Simulation summary

According to HSE06-D3(BJ)//r²SCAN+rVV10, the etch step *NH + HF(g) → F (held as an anion, near the surface but with no covalent bond to it) + *NH-H (HF splitting its H-F bond) on GaN(10-10) passivated with a single NH2 on every outermost Ga and a single H on every outermost N (0.99 nm² surface cell) (remark: not checked against measurements) has a reactant adsorption energy (negative if bound) of -0.58 eV.

At the r²SCAN-D4//rev-vdW-DF2 level, solid Ru(C8H10)(acac)2 (C8H10 has SMILES C1=CC2C=CC1CC2) (molecular crystal, space group P21, 8 formula units per primitive cell) (remark: the same calculation in rev-vdW-DF2 missed its lab check on differences between like compounds) shows a static sublimation energy without vibrational contributions of 115.5 kJ mol⁻¹, a heat of sublimation at 298 K (approximated as static energy − 2RT) of 110.6 kJ mol⁻¹ and a static sublimation energy (D4 dispersion term only) of 80.3 kJ mol⁻¹.

At the harmonic transition-state theory on rev-vdW-DF2 level, the reaction AlH(Cp)* → AlH* + (Cp)* on Al/Ru-terminated RuAl(110) (remark: this method missed its lab check on barriers) shows a log10(k_rev/s⁻¹) at 300 °C, per site at unit coverages of 9.1.

According to HSE06, a defect pair of the O vacancy and an In substitutional on Ga in beta-Ga2O3 (charge +1, spin 1/2, on the Ga site with 4 O at a mean 1.84 Å and the O site with 3 Ga at a mean 1.91 Å, about Cs symmetry, nucleus: Ga with 5 O at 1.90 to 2.03 Å, 3.31 Å from the atom with the most spin, mean of 2 alike) (remark: this charge is never the stable one; the isotropic part lacks core polarization) has a principal value of A(⁶⁹Ga) closest to zero of 40.2 MHz, a ⁶⁹Ga A-tensor eigenvalue of intermediate magnitude of 40.7 MHz and a principal value of A(⁶⁹Ga) with the greatest magnitude of 64.2 MHz.

According to transition-state theory on r²SCAN+rVV10, an adsorbed Cr monomer on clean NiSi(010) (Miller indices referred to the Pnma cell with shortest edge b) (remark: this method missed its lab check on barriers; the adatom is metastable, as it's lower once it enters or rearranges the surface; the thin slab distorts; the surface is metastable, as it has a lower form) has a hopping rate per path in the second easiest direction at 25 °C of 3.6e-12 s⁻¹, a hopping rate per path in the second easiest direction at 100 °C of 2.8e-07 s⁻¹, a hopping rate per path in the second easiest direction at 250 °C of 0.11 s⁻¹ and a hopping rate per path in the second easiest direction at 400 °C of 130 s⁻¹.

According to r²SCAN, interstitially incorporated H close to where an amorphous Al2O3 film meets bixbyite-phase In2O3(001) (2.6 Å inside c-In2O3 (bixbyite) from interface #2, 1 O neighbours at charge +1, 1 In neighbours at charge -1) (remark: one site in one model; one charge is only metastable; the same calculation in HSE06 missed its lab check) has a position of the +1/0 defect level above the bixbyite In2O3 valence band maximum of 4.51 eV and a position of the +1/-1 defect level above the bixbyite In2O3 valence band maximum of 3.02 eV.

According to PBEsol, S diffusion along the coincidence interface of Mo(110) with Ti-terminated TiN(111) (matched at 14:13 surface cells, rotated by 0.8°, TiN strained by 0.2% and -2.7%) (remark: the same calculation in r2SCAN missed its lab check; an idealized interface) has a S interstitial/interstitialcy migration energy, [-111] direction of 2.47 eV and a S interstitial/interstitialcy migration energy, [1-12] direction of 2.47 eV.

At the r²SCAN level, an O atom (bonded to 2 In and 2 Zn; 3.61 Å from the defect) at interstitial H (charge -1; as H on metal; nearest metals Zn at 1.6 Å, Zn at 1.7 Å, In at 3.3 Å, Zn at 3.5 Å and In at 3.6 Å) in a-InZnO (In:Zn = 1:1) (remark: such values missed their lab check; a learned potential made the glass; usually not the lowest form at this charge) shows a ¹⁷O NMR quadrupolar coupling parameter C_Q of -3.01 MHz and an electric-field-gradient (EFG) asymmetry η of 0.59.

According to harmonic transition-state theory on rev-vdW-DF2, the dissociation of adsorbed CH3CH2OH into adsorbed CH3CH2O and H on (CH3)3CN-precovered Mo(110) (2.9 (CH3)3CN per nm²) (surface cell area 1.75 nm²) (remark: this method missed its lab check on clean surfaces' barriers; any barrier to entering the layer is left out) has a decadic logarithm of the reactive sticking coefficient at 300 °C in the absence of blocking by the layer of -1.7.

According to RPBE on r²SCAN geometries, vacancy-mediated migration of Pd in hexagonal MoP (space group P-6m2, no. 187) (P sublattice, paired with V_P, rich limits at the elemental references or the onset of spontaneous vacancy formation, other compounds not considered) (remark: the same calculation in r2SCAN missed its lab check; diffusion in real samples may be far faster) has an Ea for diffusion, equilibrium cv, Mo-rich of 3.10 eV and an Ea for diffusion, equilibrium cv, P-rich of 4.36 eV.

According to HSE06, a vanadium substitutional on Cd in cubic CdS (space group F-43m, no. 216) (remark: this method missed its lab check on levels) has a zero-phonon line energy E_ZPL for capture of a hole by the defect with charge 0 of 1.77 eV, a reorganisation energy λ for hole capture by a centre of charge 0 of 0.54 eV, an avg. phonon energy (h⁺ capture at q = 0) of 33 meV, a lower limit of the Huang-Rhys parameter for hole capture at q = 0 of 16.1, a classical barrier for nonradiative hole capture in charge state 0 of 0.71 eV and a PL peak position for radiative hole capture by the 0 charge state of 1.24 eV.

According to TASK, a Ga vacancy near the interface of SiO2 on the polar faces of Al0.25Ga0.75N (3.2 Å into the Al0.25Ga0.75N from interface 1, the metal face, (0001), of Al0.25Ga0.75N against SiO2, at a site bonded to 4 N) (remark: one site in one model; not converged with the cell's size; the same calculation in HSE06 missed its lab check) has an effective electron correlation energy, U_eff, of the defect in charge state -2 of 0.74 eV.

At the r²SCAN+rVV10 on r²SCAN geometries level, an extra Ni atom in amorphous La2Hf2O7 (charge +1, Fermi level at mid-gap, mean over cells' lowest sites) (remark: not checked against measurements; a learned potential made the glass) shows a solution energy with respect to elemental bulk Ni of 0.88 eV and a solution energy referenced to the isolated Ni atom of -3.96 eV.

At the r²SCAN level, an O atom (bonded to 2 In and 1 Ga; 2.94 Å from the defect) at an O vacancy holding one H (charge -1; as H on metal; the missing O was bonded to 4 In; nearest metals In at 2.0 Å, In at 2.2 Å, In at 2.4 Å, In at 2.6 Å and Ga at 3.4 Å) in a-InGaO (In:Ga = 2:1) (remark: such values missed their lab check; a learned potential made the glass; it may ionize in a larger cell; metals trap two of the electrons, and in HSE06 such forms are almost never as stable as charge +1; includes a lasting rearrangement of the glass) shows a ¹⁷O NMR quadrupolar coupling parameter C_Q of 4.20 MHz and an electric-field-gradient (EFG) asymmetry η of 0.46.

According to LAK on r²SCAN geometries, an O atom (bonded to 2 Ga; to 2 Ga and 1 Zn without the defect; 1.55 Å from the defect) at interstitial H (charge -1; as a hydroxyl; nearest metals Ga at 2.3 Å, Ga at 2.4 Å, Ga at 2.4 Å, Zn at 2.7 Å and Ga at 3.1 Å) in amorphous Ga-Zn oxide (Ga:Zn = 5:1) (remark: such values missed their lab check; a learned potential made the glass; metals trap two of the electrons; includes a lasting rearrangement of the glass) has a ¹⁷O NMR quadrupolar coupling parameter C_Q of 3.81 MHz.

At the r²SCAN+rVV10 level, wurtzite AlN with Hf on 6.25% of the cation sites and compensating vacancies on 2.08% of the cation sites ((0001) film at +3% biaxial strain, one quasi-random Al44Hf3N48 cell, uniform polarization reversal through the layered hexagonal structure) (remark: this method missed its lab check; real films switch at far lower fields) shows an intrinsic Ec from the steepest slope of the path (forward) of 16.9 MV/cm and an ideal coercive field from the steepest point of the switching energy profile, backward of 17.1 MV/cm.

According to RPBE//r²SCAN+rVV10, the reaction N-H* + B(OMe)3 → N-B(OMe)2* + MeOH (first ligand exchange) on β-Si3N4(0001) terminated with 6.0 NH2 and 6.0 NH groups per nm² (1.50 nm² supercell) (remark: r2SCAN+rVV10 missed its lab check on barriers) has an energy barrier relative to the adsorbed reactants of 1.79 eV, a transition-state energy relative to the separated reactants of 2.06 eV, an E(TS) − E(adsorbed products) of 1.32 eV and an effective barrier with desorption included (largest climb from any state to a later one along the reaction path) of 2.06 eV.

At the PBE0-D3(BJ)/SMD//B3LYP-D4 level, H3PO4-mediated Si–N bond cleavage in the Si(OH)3-NHSiH3 cluster model of SiN_x in water (A-type (associative) path, +1 explicit H2O, 1 M etchant) (remark: this method missed its lab check) shows a ΔG(separated reactants → reactant complex) at 25 °C of 7.1 kJ mol⁻¹, a ΔG_TS1 relative to the sum of the isolated reactants (Si–O bond making, T = 25 °C) of 32.2 kJ mol⁻¹, a G(adduct intermediate) − G(separated reactants) at 25 °C of -6.5 kJ mol⁻¹, a G_rel(TS2) at 25 °C (Si–N bond rupture, isolated reactants = 0) of 13.1 kJ mol⁻¹ and a ΔGPC relative to isolated reactants (T = 25 °C) of -44.7 kJ mol⁻¹.

At the r²SCAN+rVV10 on r²SCAN geometries level, an Rh atom inserted into amorphous Ta2O5 (mean over the most stable site of each cell) (remark: not checked against measurements; a learned potential made the glass) shows a (3+/2+) thermodynamic transition level above the valence band edge of 1.71 eV, a (2+/1+) thermodynamic transition level above the valence band edge of 2.02 eV and a (1+/1-) thermodynamic transition level above the valence band edge of 2.73 eV.

According to RPBE, P diffusion along the coincidence interface of Ru(0001) with Si-terminated 3C-SiC(111) (4:3 lattice match, 30° rotation, strains of 1.4% and 1.4% in SiC) (remark: the same calculation in r2SCAN missed its lab check; an idealized interface) has a segregation energy relative to the most stable site in bulk Ru (negative = favourable) of -0.94 eV.

According to PBEsol on r²SCAN+rVV10 geometries, potassium-substituted perovskite BaTiO3 with 1 O vacancy, 2 K for Ba per 8 formula units (lowest-energy configuration found, zero stress, space group Cm, pseudocubic axes with a ≤ b ≤ c) (remark: not checked against measurements) has a mean Born dynamical charge of barium in the a direction of 2.70 e, a mean Born charge of barium in the b direction of 2.70 e, a mean barium Born dynamical charge along c of 2.90 e, a mean Born dynamical charge of potassium in the a direction of 1.15 e, a mean Born charge of potassium in the b direction of 1.15 e and a mean potassium Born dynamical charge along c of 1.22 e.

At the PBEsol + non-self-consistent spin-orbit coupling on rescaled r²SCAN geometries level, cubic TaN (space group Fm-3m, no. 225) (remark: not checked against measurements) shows a bulk ballistic conductance per unit area along [011] at 300 K of 1.58 ×10¹⁵ S/m².

According to RPBE, Ni-for-Sc substitution at the Σ3 (112)[1-10] STGB of L1_2 Al3Sc (solute coverage of one atom per 1.64 nm²) (remark: not checked against measurements; the cut leaves faces that lie above the crystal's plain ones) has a Rice-Wang strengthening energy per solute atom (positive = strengthening, negative = embrittling), solute in its most stable site on either fracture surface of -0.82 eV.

At the PBEsol level, B substituting for Si at the coincidence interface of Si-terminated NiSi2(111) with N-terminated TiN(111) (one solute atom per 0.88 nm², matched at 7:12 surface cells, rotated by 10.9°, TiN strained by -2.8% and -2.8%) (remark: not checked against measurements; an idealized interface, with no sites tried inside the TiN; the solute relaxes over 1 Å off that site) shows a solute binding energy at the most stable site relative to a substitutional site in bulk NiSi2, negative if bound of -0.69 eV.